We ran r²SCAN on cubic copper (Cu) [Fm3̄m] (fully relaxed (111)[1̄1̄2] shear deformation) and found that its relative volume change at 1.4% shear strain is 0.0 %, its relative volume change at 3.5% shear strain is 0.0 %, its relative volume change at 7% shear strain is 0.2 % and its relative volume change at 10.5% shear strain is 0.4 %. We ran r2SCAN ΔSCF on HSE06 geometries on an O atom (bonded to 1 Si at 1.63 Å and 1 Al at 1.73 Å with an angle of 161°; 3.3 Å from the defect's centre; 1.2 Å into the amorphous Al2O3 from the interface) at a Si dangling bond (backed by three Si) (charge -1; 0.2 Å into the Si from the interface) in a stack of Si(001)–Al₂O₃ interface (remark: atoms' shifts narrowly missed their lab check; one small model of the interface) and found that its change in the same atom's O 1s binding energy on introducing the defect is -0.52 eV. We ran PBEsol + transition-state theory with r2SCAN vibrations on the Si vacancy on the Si/Ti-terminated (010) surface of FeB-type TiSi (unreconstructed) (remark: the same calculation in r2SCAN missed its lab check on pure metals' adatoms; this ideal face wouldn't be stable in equilibrium) and found that its log10 D of the defect itself, not weighted by its concentration, in cm²/s at 300 °C across [001] is -11.4, its log10 [δ_sD_s (cm³/s)] across [001], 100 °C, stoichiometric compound is -42.9, its log10 [δ_sD_s (cm³/s)] across [001], 300 °C, stoichiometric compound is -31.1 and its log10 [δ_sD_s (cm³/s)] across [001], 400 °C, stoichiometric compound is -27.8. When the reaction MoO2Cl* + H2 → MoHO2* + HCl on TiN(111), with a full layer of O in the places of the next N, and H on one O in three, carrying the product of O-H* + MoO2Cl2 → O-MoO2Cl* + HCl (0.93 nm² cell) is calculated with r2SCAN+rVV10 (remark: a structure isn't fully relaxed), the q_Bader of the reacting Mo atom at the transition state is 2.36 e and the q_Bader of the reacting Cl atom at the transition state is -0.32 e. When the bond scission of adsorbed SiH₂F that gives SiHF* and H* on molybdenum (111) is calculated with rev-vdW-DF2 (remark: this method missed its lab check), the intrinsic activation energy of the surface step, from the adsorbed reactant is 0.29 eV. When HNMe2 adsorbed on Si(111), with one H on each top Si atom (molecular adsorption, coverage 0.87 nm⁻²) is calculated with RPA+rSE@PBEsol//r2SCAN+rVV10 (remark: not checked against measurements), the adsorbate binding energy E_b (more negative = stronger binding) is -0.28 eV. When the Al_Hf–Fᵢ center in monoclinic hafnia (defect charge -2, O site with CN = 3, host d(O–Hf) = 2.04–2.14 Å) is calculated with r²SCAN (remark: such values missed their lab check), the O 1s binding energy shift from the defect-free crystal in the initial-state approximation, for one atom 3.2 Å from the defect centre (lower value of 2 site types at this distance) is -0.55 eV, the O 1s BE(defective) − BE(pristine), initial state only, single atom, higher-valued of 2 kinds of site at 3.2 Å from the defect centre is -0.47 eV, the initial-state O 1s core-level binding energy shift relative to the pristine crystal for an atom 3.5 Å from the defect center is -0.61 eV, the O 1s binding energy shift from the defect-free crystal in the initial-state approximation, for one atom 3.7 Å from the defect centre (lower value of 2 site types at this distance) is -0.59 eV, the O 1s BE(defective) − BE(pristine), initial state only, single atom, higher-valued of 2 kinds of site at 3.7 Å from the defect centre is -0.38 eV and the initial-state O 1s core-level binding energy shift relative to the pristine crystal for an atom 3.9 Å from the defect center is -0.52 eV. We ran r2SCAN ΔSCF on r2SCAN+rVV10 geometries on a Ga atom (in C2H8GaHfO3; bonded to 2 O and 2 C) of the adsorbed product of the step Hf-O-H* + GaMe3 → Hf-O-GaMe2* + CH4 (earlier: HfCl4 binds at O-H and loses Cl as HCl, then H2O replaces the grafted group's Cl with OH, releasing HCl (three times)) on α-cristobalite SiO2(101) with 4.9 single silanols per nm² (coverage 0.61 per nm²) (remark: not checked against measurements; the product may have lower forms) and found that its Ga 2p3/2 CLS (ref. Ga bound to 3 C in GaMe3 gas) is -0.30 eV, its initial-state part of the Ga 2p3/2 shift (relative to Ga bonded to 3 C in gaseous GaMe3) is 0.23 eV and its final-state (screening) part of the Ga 2p3/2 shift (relative to Ga bonded to 3 C in gaseous GaMe3) is -0.53 eV. We ran r²SCAN on a Ga atom (bonded to 4 O; 3.02 Å from the defect) at interstitial H (charge +1; as a hydroxyl; nearest metals In at 2.6 Å, Ga at 2.7 Å, Zn at 2.7 Å, Zn at 2.8 Å and Ga at 3.0 Å) in amorphous InGaZnO4 (remark: not checked against measurements; a learned potential made the glass; without the cell's charged background, about 0.2 eV higher per unit of positive charge; with the core hole its sign may differ) and found that its Ga 1s binding energy shift in the initial-state approximation, relative to the Ga mean in the pristine film is 0.00 eV and its defect-induced initial-state shift in the Ga 1s binding energy of the same atom is -0.04 eV. When N at the coincidence interface of Cu(111) with two sheets of graphene (one solute atom per 0.66 nm², matched at 12:13 surface cells, rotated by 16.1°, graphene strained by -1.5% and -1.5%) is calculated with r2SCAN+rVV10 (remark: not checked against measurements; an idealized interface, with no sites tried inside the graphene), the free-surface segregation energy from an interstitial site in bulk Cu (negative if bound), solute on the Cu fracture surface is -0.68 eV. We ran PBE0-D3(BJ)//ωB97X-D3(BJ) on gaseous Hf(SiH3)(OMe)3 (name: trimethoxo(silyl)hafnium) (remark: not checked against measurements) and found that its ionization energy without geometry relaxation is 8.51 eV and its adiabatic ionization potential is 7.79 eV. When the gas-phase reaction SiMe3(NMe2) → SiMe2(NMe2) + Me is calculated with a collision-limit estimate on ωB97M-V//PBE0-D3(BJ) (remark: not checked against measurements), the upper-limit estimate of log10(k_∞ / s⁻¹) at T = 200 °C is -24.1, the upper-limit estimate of log10(k_∞ / s⁻¹) at T = 300 °C is -16.7 and the upper-limit estimate of log10(k_∞ / s⁻¹) at T = 400 °C is -11.5. When the point defect Cr_Zr in rhombohedral ordered PbZr₀.₅Ti₀.₅O₃ [R3m] is calculated with r²SCAN, the shortest Cr–O bond length, q = +2 is 1.66 Å, the Cr off-site displacement, q = +2 is 0.19 Å, the shortest Cr–O bond length, q = +1 is 1.63 Å, the Cr off-site displacement, q = +1 is 0.25 Å, the shortest Cr–O bond length, q = 0 is 1.78 Å and the Cr off-site displacement, q = 0 is 0.10 Å. When polar orthorhombic (Pca21) HfO2 with Gd on 6.25% of the cation sites and compensating vacancies on 1.56% of the O sites ((111) film at +2% biaxial strain, one quasi-random Hf30Gd2O63 cell) is calculated with r2SCAN+rVV10 (remark: not checked against measurements; 4f levels left out), the calculated bandgap (counting any defect levels) is 3.89 eV. When an adatom of S on the S face on free-standing monolayer WSSe (Janus 2H) is calculated with rev-vdW-DF2 (remark: not checked against measurements), the binding energy of the free neutral atom to the sheet (positive if bound) is 1.97 eV. When an O vacancy with added H near the interface of amorphous Al2O3 on amorphous In3GaZn2O8 (0.6 Å into the amorphous In3GaZn2O8 from interface 2) is calculated with HISS (remark: one site in one model; not checked against measurements), the binding energy of H relative to a free H atom (positive if bound), charge state +1 before and after binding is 3.47 eV. When the gas-phase reaction [BMe2(OMe)]2 → 2 BMe2(OMe) is calculated with PBE0-D3(BJ) (remark: not checked against measurements), the enthalpy of dissociation at 298 K is 22.9 kJ/mol and the reaction entropy at 298 K and 1 bar is 229 J/(mol K). When the product complex of the gas-phase ligand exchange Nb((CH3)3CN)(N(CH3)2)3 + SiH2Cl2 → Nb((CH3)3CN)(N(CH3)2)2Cl + SiH2ClN(CH3)2 (spin-zero state) is calculated with r2SCAN-D4//ωB97X-D3(BJ) (remark: not checked against measurements), the H − H(separated reactants) at 298 K is -132.6 kJ/mol. We ran B3LYP-D4/C-PCM on the second transition state in the aqueous cleavage of the Si-F bond of Si(OSiH3)(OH)2-F (a cluster model of fluorinated SiO2) by acid hydrolysis with H3O⁺ (3 further explicit waters, etchant at 1 mol/L, associative path; at this point: H transfer) and found that its Si-F bond distance (bond to the leaving group) is 1.719 Å and its imaginary frequency magnitude is 408 cm-1. When calcium-doped tetragonal ZrO₂ (space group P42/nmc) with Ca on 3.12% of its cation sites and compensating vacancies on 1.56% of its O sites (coherent with the (111) plane of the polar phase at +2% biaxial strain, in its own most stable orientation, one SQS supercell (Zr₃₁CaO₆₃)) is calculated with r²SCAN (remark: not checked against measurements; the tetragonal cell is distorted, and is tetragonal only on average), the ⟨ε_∞⟩ is 4.96. When a surface Al atom (bonded to 5 O, and to N of the adsorbate; 1.8 Å below the adsorbate-free surface's top heavy atom) beside intact adsorbed NMe3 on Al₂O₃ (amorphous, 7.2 surface OH per nm²) (adsorbed at a surface density of 0.90 × 10¹⁴ per cm²) is calculated with r2SCAN ΔSCF on r2SCAN+rVV10 geometries (remark: one small patch, and a learned potential made the glass; the surface is metastable, as it has a lower form), the Al 2p3/2 binding energy shift relative to the substrate peak is 0.58 eV, the ΔBE_initial(Al 2p3/2) vs. substrate peak is 0.55 eV and the final-state (screening) contribution to the Al 2p3/2 binding energy shift from the substrate line is 0.03 eV. We ran PBEsol ΔSCF on r2SCAN geometries on an O atom (bonded to 1 Ti at 1.93 Å and 2 Hf at 2.13 to 2.25 Å; 3.1 Å from the defect's centre; 2.1 Å into the monoclinic HfO2(010) from the electrode's outer plane) at O on N's site (in the electrode's outer plane) in a stack of monoclinic HfO₂(010) slab contacted on both sides by TiN(001), with a surplus of 3.7 O atoms nm⁻² (remark: atoms' shifts narrowly missed their lab check; one small model of the interface; the shift's zero is unsure by a few tenths of an eV) and found that its O 1s core-level shift relative to the mean binding energy 3 to 5.5 Å from the metal in defect-free monoclinic HfO₂(010) is -0.49 eV, its O 1s ΔBE, initial-state part (ref. mean line 3–5.5 Å from the metal in defect-free m-HfO₂(010)) is 0.13 eV and its total minus initial-state O 1s binding-energy shift, both referenced to the average 3–5.5 Å from the metal in monoclinic HfO₂(010) without the defect is -0.62 eV. We ran LAK on r2SCAN geometries on an O atom (bonded to 1 In and 2 Ga; 3.19 Å from the defect) at interstitial H (charge +1; as a hydroxyl; nearest metals In at 2.3 Å, In at 2.5 Å, In at 2.6 Å, Ga at 2.6 Å and In at 3.2 Å) in In-Ga-Zn oxide (amorphous, 5:1:3 metal atomic ratio) (remark: such values missed their lab check; a learned potential made the glass) and found that its ¹⁷O QCC (C_Q) is 4.33 MHz. When wurtzite AlN co-doped with 2.08% C and 2.08% O on the anion sublattice (Al₄₈CN₄₆O supercell, cell relaxed to zero stress, no domain walls) is calculated with r²SCAN (remark: not checked against measurements), the piezoelectric stress constant e33 is 1.32 C/m², the piezoelectric stress constant e31 is -0.59 C/m², the piezoelectric stress constant e15 is -0.28 C/m² and the substrate-clamped piezoelectric coefficient (e31,f) is -0.97 C/m². We ran PBE0-D3(BJ)//ωB97X-D3(BJ) on dissociative ionization of gaseous Ru(CO)₃(OH₂) by electron impact to give Ru(CO)₃ + H₂O⁺ + 2 e⁻ (remark: not checked against measurements) and found that its thermodynamic threshold energy at 0 K is 13.34 eV. We ran r²SCAN on the B_Ga–Hᵢ center in α-gallium nitride (charge +1, atom: N with 1 B at 1.52 Å and 3 Ga at 2.03 to 2.05 Å, 1.5 Å from the defect) and found that its ground-state Bader charge of N is -1.82 e and its defect-induced change in the Bader charge on nitrogen is -0.21 e. When the reaction HfI4 → HfI4* (between the inhibitors) at a full inhibitor layer of ethanol (bound by EtOH → C2H5O* + ½ H2; 5.7 per nm²), less one molecule per cell, on bare Ru(0001) (1.57 nm² cell, gas at 10 Pa) is calculated with transition-state theory on rev-vdW-DF2//r2SCAN+rVV10 (remark: not checked against measurements; from a constrained structure, not a true saddle; the inhibitors move aside, over an unknown barrier; the top may be a constrained point on the way into the layer; with estimated vibrations), the log10(net TOF / s⁻¹) at 150 °C, without competing reactions is 1.0, the log10(net TOF / s⁻¹) at 250 °C, without competing reactions is 0.4 and the log10(net TOF / s⁻¹) at 350 °C, without competing reactions is 0.0. We ran r2SCAN+rVV10 on a shorted capacitor of wurtzite AlN (0001) between Al(111) electrodes (8 cation planes thick, fcc Al strained to fit the film, abrupt single-domain model, at the interface that the polarization points toward) (remark: not checked against measurements; an electrode reconstructed) and found that its areal number density of aluminum–aluminum contacts between film and electrode is 12.0 per nm², its min. Al–Al contact length, film to electrode is 2.68 Å and its mean interfacial contact distance d(Al–Al) between film and electrode is 2.77 Å. When the gas-phase oxidative addition Ru(dmbd)(CO)2 + H2 → RuH2(dmbd)(CO)2 (dmbd: 2,3-dimethylbutadiene) is calculated with ωB97X-D3(BJ) (remark: a species has a lower, rearranged form; the path may end in a higher isomer of the product), the Hirshfeld atomic charge q(Ru) in the product is 0.27 e. We ran non-spin-polarized r2SCAN+rVV10//rev-vdW-DF2 on the surface reaction HI* + Br* → HBr* + I* on the W(110) surface (remark: the same calculation in rev-vdW-DF2 missed its lab check; these minima needn't be the lowest) and found that its E_TS − E_min, with min the local minimum just before the transition state is 0.219 eV and its reverse activation energy relative to the adjacent product-side local minimum is 0.091 eV. When Mg on Cu's site in CuAl [C2/m] (the 4i Cu site whose nearest neighbor is Al at 2.49 Å, cell with β = 125°) is calculated with LAK + defect scattering theory (remark: not checked against measurements), the isotropic average of the dilute-limit defect resistivity per at.% is 1.99 μΩ cm per at.%. We ran r2SCAN+rVV10 on a surface O atom (bonded to 4 Y; 1.9 Å below the surface's top heavy atom; one of 14 alike) of fluorinated bixbyite Y2O3(111), with 9.3 F per nm² (remark: one of several forms of this termination) and found that its shortest O-Y bond distance is 2.23 Å and its length of the longest oxygen–yttrium bond is 2.33 Å.